First-principles data

Calculations on a film of pentamolybdenum trisilicide (100) on distrontium silicide (100) with r2SCAN+rVV10 with HSE06 band edges (remark: this method failed a lab check: a barrier's change between two metals on one substrate) yield a Schottky barrier to the conduction band of 0.23 eV and a Schottky barrier to the valence band of 0.56 eV. With r²SCAN, we obtain for MoRh$_{3}$ deposited on 6H-SiC(000$\bar{1}$) an energy per unit interface area of 0.29 J/m2.